Calculated properties

- Ga₂O₃ in the amorphous state, O atom (bonded to 3 Ga; 2.81 Å from the defect) at an O vacancy holding one H (charge +1; as H on metal; the missing O was bonded to 3 Ga; nearest metals Ga at 1.9 Å, Ga at 2.2 Å, Ga at 2.6 Å, Ga at 2.7 Å and Ga at 2.9 Å): r²SCAN (remark: not checked against measurements; a learned potential made the glass; without the cell's charged background, about 0.2 eV higher per unit of positive charge; with the core hole its sign may differ) initial-state ΔBE(O 1s) vs. the O mean in the defect-free film -0.49 eV, defect-induced initial-state shift in the O 1s binding energy of the same atom -0.07 eV
- gallium zinc oxide (amorphous, 1 Ga per 1 Zn), O atom (bonded to 1 Ga and 3 Zn; 2.95 Å from the defect) at an O vacancy holding two H (charge +2; as one H on metal and a hydroxyl; the missing O was bonded to 2 Ga and 1 Zn; nearest metals Ga at 1.8 Å, Zn at 2.2 Å, Ga at 2.9 Å, Zn at 3.1 Å and Ga at 3.2 Å): r²SCAN (remark: not checked against measurements; a learned potential made the glass; without the cell's charged background, about 0.2 eV higher per unit of positive charge; with the core hole its sign may differ) initial-state ΔBE(O 1s) vs. the O mean in the defect-free film 0.79 eV, defect-induced initial-state shift in the O 1s binding energy of the same atom 0.14 eV
- amorphous Ga-Zn oxide (Ga:Zn = 2:1), O atom (bonded to 1 Ga and 3 Zn; 3.19 Å from the defect) at an O vacancy with one H 3.0 Å away (charge -1; as H on metal; the missing O was bonded to 2 Ga and 2 Zn; the metals nearest to the vacant site are Ga at 1.1 Å, Ga at 1.7 Å, Zn at 2.5 Å, Ga at 3.2 Å and Zn at 3.4 Å): r²SCAN (remark: not checked against measurements; a learned potential made the glass; metals trap two of the electrons; includes a lasting rearrangement of the glass; without the cell's charged background, about 0.2 eV higher per unit of positive charge; with the core hole its sign may differ) initial-state ΔBE(O 1s) vs. the O mean in the defect-free film 0.22 eV, defect-induced initial-state shift in the O 1s binding energy of the same atom 0.51 eV
- amorphous mixed oxide of indium, gallium and zinc in the atomic proportions 1:1:4, O atom (bonded to 1 In and 3 Zn; 2.73 Å from the defect) at an O vacancy holding one H (charge -1; as H on metal; the missing O was bonded to 1 In and 3 Zn; nearest metals Zn at 1.7 Å, Zn at 1.9 Å, Zn at 2.0 Å, In at 2.4 Å and Zn at 3.6 Å): r²SCAN (remark: not checked against measurements; a learned potential made the glass; it may ionize in a larger cell; metals trap two of the electrons, and in HSE06 such forms are almost never as stable as charge +1; includes a lasting rearrangement of the glass; without the cell's charged background, about 0.2 eV higher per unit of positive charge; with the core hole its sign may differ) initial-state ΔBE(O 1s) vs. the O mean in the defect-free film -0.04 eV, defect-induced initial-state shift in the O 1s binding energy of the same atom 0.24 eV
- amorphous InGaZnO4 (cooled at 3 K/ps), O atom (bonded to 1 In and 2 Ga; 3.44 Å from the defect) at interstitial H (charge -1; as a hydroxyl; nearest metals Ga at 2.4 Å, Zn at 2.4 Å, In at 2.5 Å, In at 2.8 Å and Ga at 3.3 Å): r²SCAN (remark: not checked against measurements; a learned potential made the glass; it may ionize in a larger cell; metals trap two of the electrons, and in HSE06 such forms are almost never as stable as charge +1; includes a lasting rearrangement of the glass; without the cell's charged background, about 0.2 eV higher per unit of positive charge; with the core hole its sign may differ) initial-state ΔBE(O 1s) vs. the O mean in the defect-free film -0.01 eV, defect-induced initial-state shift in the O 1s binding energy of the same atom -0.29 eV
- amorphous mixed oxide of indium, gallium and zinc in the atomic proportions 2:1:2, O atom (bonded to 2 In, 1 Ga and 1 Zn; 2.68 Å from the defect) at interstitial H (charge -1; as a hydroxyl; nearest metals Zn at 2.4 Å, In at 2.5 Å, Zn at 2.7 Å, In at 2.9 Å and In at 3.0 Å): r²SCAN (remark: not checked against measurements; a learned potential made the glass; it may ionize in a larger cell; metals trap two of the electrons, and in HSE06 such forms are almost never as stable as charge +1; without the cell's charged background, about 0.2 eV higher per unit of positive charge; with the core hole its sign may differ) initial-state ΔBE(O 1s) vs. the O mean in the defect-free film 0.41 eV, defect-induced initial-state shift in the O 1s binding energy of the same atom -0.03 eV
- amorphous In-Zn oxide (In:Zn = 1:2), O atom (bonded to 1 In and 3 Zn; 2.90 Å from the defect) at an O vacancy (charge +2; the missing O was bonded to 1 In and 3 Zn; nearest metals Zn at 2.5 Å, In at 2.8 Å, Zn at 2.9 Å, Zn at 3.0 Å and Zn at 3.1 Å): r²SCAN (remark: not checked against measurements; a learned potential made the glass; without the cell's charged background, about 0.2 eV higher per unit of positive charge; with the core hole its sign may differ) initial-state ΔBE(O 1s) vs. the O mean in the defect-free film 0.55 eV, defect-induced initial-state shift in the O 1s binding energy of the same atom 0.13 eV
- gallium zinc oxide (amorphous, 1 Ga per 5 Zn), O atom (bonded to 1 Ga and 3 Zn; 2.72 Å from the defect) at an O vacancy (charge 0; the missing O was bonded to 4 Zn; nearest metals Zn at 1.6 Å, Zn at 1.7 Å, Zn at 1.9 Å, Zn at 2.4 Å and Zn at 3.1 Å): r²SCAN (remark: not checked against measurements; a learned potential made the glass; with the core hole its sign may differ) initial-state ΔBE(O 1s) vs. the O mean in the defect-free film 0.16 eV, defect-induced initial-state shift in the O 1s binding energy of the same atom 0.21 eV
- amorphous mixed oxide of indium, gallium and zinc in the atomic proportions 2:1:1, O atom (bonded to 1 In and 2 Ga; 3.31 Å from the defect) at an O vacancy holding one H (charge -1; as H on metal; the missing O was bonded to 1 Ga and 2 Zn; nearest metals Zn at 1.6 Å, Ga at 1.6 Å, Zn at 2.6 Å, Zn at 2.7 Å and Zn at 3.4 Å): r²SCAN (remark: not checked against measurements; a learned potential made the glass; it may ionize in a larger cell; metals trap two of the electrons, and in HSE06 such forms are almost never as stable as charge +1; without the cell's charged background, about 0.2 eV higher per unit of positive charge; with the core hole its sign may differ) initial-state ΔBE(O 1s) vs. the O mean in the defect-free film -0.01 eV, defect-induced initial-state shift in the O 1s binding energy of the same atom -0.25 eV
- gallium zinc oxide (amorphous, 1 Ga per 2 Zn), O atom (bonded to 1 Ga and 2 Zn; 3.78 Å from the defect) at an O vacancy with one H 3.8 Å away (charge -1; as H on metal; the missing O was bonded to 2 Ga and 1 Zn; the metals nearest to the vacant site are Zn at 1.7 Å, Ga at 1.8 Å, Zn at 2.1 Å, Zn at 2.4 Å and Zn at 2.8 Å): r²SCAN (remark: not checked against measurements; a learned potential made the glass; metals trap two of the electrons, and in HSE06 such forms are almost never as stable as charge +1; without the cell's charged background, about 0.2 eV higher per unit of positive charge; with the core hole its sign may differ) initial-state ΔBE(O 1s) vs. the O mean in the defect-free film -0.34 eV, defect-induced initial-state shift in the O 1s binding energy of the same atom -0.34 eV
- amorphous mixed oxide of indium, gallium and zinc in the atomic proportions 1:2:1, O atom (bonded to 2 In and 1 Ga; 3.90 Å from the defect) at interstitial H (charge +1; as a hydroxyl; nearest metals Ga at 2.5 Å, Zn at 2.5 Å, Zn at 2.6 Å, In at 2.8 Å and Ga at 3.0 Å): r²SCAN (remark: not checked against measurements; a learned potential made the glass; without the cell's charged background, about 0.2 eV higher per unit of positive charge; with the core hole its sign may differ) initial-state ΔBE(O 1s) vs. the O mean in the defect-free film 0.00 eV, defect-induced initial-state shift in the O 1s binding energy of the same atom 0.03 eV
- gallium zinc oxide (amorphous, 5 Ga per 1 Zn), O atom (bonded to 3 Ga; 3.33 Å from the defect) at interstitial H (charge +1; as a hydroxyl; nearest metals Ga at 2.4 Å, Zn at 2.5 Å, Zn at 2.5 Å, Ga at 2.6 Å and Ga at 2.8 Å): r²SCAN (remark: not checked against measurements; a learned potential made the glass; without the cell's charged background, about 0.2 eV higher per unit of positive charge; with the core hole its sign may differ) initial-state ΔBE(O 1s) vs. the O mean in the defect-free film 0.47 eV, defect-induced initial-state shift in the O 1s binding energy of the same atom 0.26 eV
- indium gallium oxide (amorphous, 1 In per 2 Ga), O atom (bonded to 3 Ga; 3.10 Å from the defect) at interstitial H (charge -1; as H on metal; nearest metals In at 1.8 Å, Ga at 2.3 Å, Ga at 2.5 Å, In at 3.0 Å and In at 3.1 Å): r²SCAN (remark: not checked against measurements; a learned potential made the glass; usually not the lowest form at this charge; without the cell's charged background, about 0.2 eV higher per unit of positive charge; with the core hole its sign may differ) initial-state ΔBE(O 1s) vs. the O mean in the defect-free film 0.20 eV, defect-induced initial-state shift in the O 1s binding energy of the same atom -0.08 eV
- amorphous In-Ga-Zn oxide (In:Ga:Zn = 2:3:1), O atom (bonded to 2 In and 1 Ga; 2.18 Å from the defect) at interstitial H (charge +1; as a hydroxyl; nearest metals Ga at 2.4 Å, Ga at 2.5 Å, Ga at 2.9 Å, Ga at 2.9 Å and In at 3.4 Å): r²SCAN (remark: not checked against measurements; a learned potential made the glass; without the cell's charged background, about 0.2 eV higher per unit of positive charge; with the core hole its sign may differ) initial-state ΔBE(O 1s) vs. the O mean in the defect-free film 0.12 eV, defect-induced initial-state shift in the O 1s binding energy of the same atom 0.33 eV
- amorphous In-Ga-Zn oxide (In:Ga:Zn = 3:2:1), O atom (neighbours Ga at 1.81 Å (which has 4 O), Ga at 1.87 Å (4 O), Ga at 1.99 Å (5 O); 3.29 Å from the defect) at an O vacancy holding one H (charge +1; as H on metal; the missing O was bonded to 2 In and 1 Ga; nearest metals In at 1.9 Å, In at 2.1 Å, Ga at 2.7 Å, Ga at 3.1 Å and Ga at 3.4 Å): r²SCAN (remark: not checked against measurements; a learned potential made the glass; without the cell's charged background, about 0.2 eV higher per unit of positive charge; with the core hole its sign may differ) initial-state ΔBE(O 1s) vs. the O mean in the defect-free film 0.09 eV, defect-induced initial-state shift in the O 1s binding energy of the same atom -0.24 eV
- indium zinc oxide (amorphous, 1 In per 3 Zn), O atom (bonded to 1 In and 3 Zn; 2.86 Å from the defect) at an O vacancy holding one H (charge +1; as H on metal; the missing O was bonded to 1 In and 3 Zn; nearest metals Zn at 1.8 Å, In at 2.1 Å, Zn at 2.5 Å, Zn at 2.6 Å and Zn at 2.9 Å): r²SCAN (remark: not checked against measurements; a learned potential made the glass; without the cell's charged background, about 0.2 eV higher per unit of positive charge; with the core hole its sign may differ) initial-state ΔBE(O 1s) vs. the O mean in the defect-free film -0.04 eV, defect-induced initial-state shift in the O 1s binding energy of the same atom 0.20 eV
- amorphous mixed oxide of indium, gallium and zinc in the atomic proportions 1:1:2, O atom (bonded to 1 In, 1 Ga and 1 Zn; 3.71 Å from the defect) at interstitial H (charge -1; as a hydroxyl; nearest metals Ga at 2.3 Å, Zn at 2.5 Å, Ga at 2.5 Å, Ga at 2.8 Å and Zn at 3.0 Å): r²SCAN (remark: not checked against measurements; a learned potential made the glass; metals trap two of the electrons, and in HSE06 such forms are almost never as stable as charge +1; includes a lasting rearrangement of the glass; without the cell's charged background, about 0.2 eV higher per unit of positive charge; with the core hole its sign may differ) initial-state ΔBE(O 1s) vs. the O mean in the defect-free film 0.15 eV, defect-induced initial-state shift in the O 1s binding energy of the same atom -0.10 eV
- amorphous mixed oxide of indium, gallium and zinc in the atomic proportions 5:1:3, O atom (bonded to 3 In and 1 Zn; 3.68 Å from the defect) at an O vacancy holding one H (charge -1; as H on metal; the missing O was bonded to 3 In and 1 Zn; nearest metals In at 2.0 Å, In at 2.0 Å, Zn at 2.3 Å, In at 2.5 Å and In at 3.7 Å): r²SCAN (remark: not checked against measurements; a learned potential made the glass; it may ionize in a larger cell; metals trap two of the electrons, and in HSE06 such forms are almost never as stable as charge +1; without the cell's charged background, about 0.2 eV higher per unit of positive charge; with the core hole its sign may differ) initial-state ΔBE(O 1s) vs. the O mean in the defect-free film -0.04 eV, defect-induced initial-state shift in the O 1s binding energy of the same atom -0.23 eV
- amorphous mixed oxide of indium, gallium and zinc in the atomic proportions 10:1:1, O atom (bonded to 2 In and 1 Zn; to 3 In and 1 Zn without the defect; 3.35 Å from the defect) at interstitial H (charge -1; as a hydroxyl; nearest metals Ga at 2.4 Å, In at 2.6 Å, In at 2.7 Å, In at 2.7 Å and In at 3.2 Å): r²SCAN (remark: not checked against measurements; a learned potential made the glass; metals trap two of the electrons, and in HSE06 such forms are almost never as stable as charge +1; includes a lasting rearrangement of the glass; without the cell's charged background, about 0.2 eV higher per unit of positive charge; with the core hole its sign may differ) initial-state ΔBE(O 1s) vs. the O mean in the defect-free film -0.18 eV, defect-induced initial-state shift in the O 1s binding energy of the same atom 0.08 eV
- amorphous mixed oxide of indium, gallium and zinc in the atomic proportions 1:3:6, O atom (bonded to 1 In and 3 Zn; 3.43 Å from the defect) at an O vacancy (charge 0; the missing O was bonded to 1 In, 1 Ga and 2 Zn; nearest metals In at 1.6 Å, Ga at 1.9 Å, Zn at 2.1 Å, Zn at 2.1 Å and Zn at 3.5 Å): r²SCAN (remark: not checked against measurements; a learned potential made the glass; with the core hole its sign may differ) initial-state ΔBE(O 1s) vs. the O mean in the defect-free film -0.03 eV, defect-induced initial-state shift in the O 1s binding energy of the same atom -0.18 eV
- amorphous In-Ga oxide (In:Ga = 1:1), O atom (bonded to 3 Ga; 2.87 Å from the defect) at interstitial H (charge -1; as a hydroxyl; nearest metals Ga at 2.5 Å, In at 2.5 Å, In at 2.7 Å, In at 2.7 Å and In at 2.8 Å): r²SCAN (remark: not checked against measurements; a learned potential made the glass; it may ionize in a larger cell; metals trap two of the electrons, and in HSE06 such forms are almost never as stable as charge +1; includes a lasting rearrangement of the glass; without the cell's charged background, about 0.2 eV higher per unit of positive charge; with the core hole its sign may differ) initial-state ΔBE(O 1s) vs. the O mean in the defect-free film 0.33 eV, defect-induced initial-state shift in the O 1s binding energy of the same atom 0.21 eV
- indium zinc oxide (amorphous, 1 In per 5 Zn), O atom (bonded to 2 In and 2 Zn; 3.91 Å from the defect) at an O vacancy (charge +2; the missing O was bonded to 4 Zn; nearest metals Zn at 2.0 Å, Zn at 2.1 Å, Zn at 2.3 Å, Zn at 2.5 Å and Zn at 3.3 Å): r²SCAN (remark: not checked against measurements; a learned potential made the glass; includes a lasting rearrangement of the glass; without the cell's charged background, about 0.2 eV higher per unit of positive charge; with the core hole its sign may differ) initial-state ΔBE(O 1s) vs. the O mean in the defect-free film 0.11 eV, defect-induced initial-state shift in the O 1s binding energy of the same atom -0.55 eV
- amorphous mixed oxide of indium, gallium and zinc in the atomic proportions 4:2:3, O atom (neighbours Ga at 1.87 Å (which has 4 O), In at 2.13 Å (4 O), In at 2.28 Å (6 O), In at 2.40 Å (6 O); H at 2.15 Å; 2.15 Å from the defect) at an O vacancy with one H 2.2 Å away (charge -1; as H on metal; the missing O was bonded to 2 In and 2 Ga; the metals nearest to the vacant site are In at 1.5 Å, Zn at 1.7 Å, In at 2.3 Å, Ga at 2.8 Å and Ga at 3.7 Å): r²SCAN (remark: not checked against measurements; a learned potential made the glass; metals trap two of the electrons, and in HSE06 such forms are almost never as stable as charge +1; without the cell's charged background, about 0.2 eV higher per unit of positive charge; with the core hole its sign may differ) initial-state ΔBE(O 1s) vs. the O mean in the defect-free film -0.04 eV, defect-induced initial-state shift in the O 1s binding energy of the same atom -0.41 eV
- amorphous mixed oxide of indium, gallium and zinc in the atomic proportions 5:1:6, O atom (bonded to 1 In and 3 Zn; 2.59 Å from the defect) at interstitial H (charge -1; as H on metal; nearest metals Zn at 1.7 Å, Zn at 1.8 Å, Zn at 2.9 Å, Zn at 2.9 Å and In at 3.1 Å): r²SCAN (remark: not checked against measurements; a learned potential made the glass; usually not the lowest form at this charge; without the cell's charged background, about 0.2 eV higher per unit of positive charge; with the core hole its sign may differ) initial-state ΔBE(O 1s) vs. the O mean in the defect-free film -0.55 eV, defect-induced initial-state shift in the O 1s binding energy of the same atom -0.31 eV